DFT results

r2SCAN predicts that Cr5MnSi2 (P-4m2) has an electric field gradient (EFG) V_zz at manganese nuclei of 0.68 ×10²¹ V/m², a η of the EFG at Mn of 0.25, a Mn quadrupolar coupling constant C_Q (absolute value) of 5.45 MHz, a highest nuclear quadrupole resonance frequency of manganese of 1.62 MHz, an electric field gradient (EFG) V_zz at silicon nuclei of 0.53 ×10²¹ V/m² and a η of the EFG at Si of 0.84.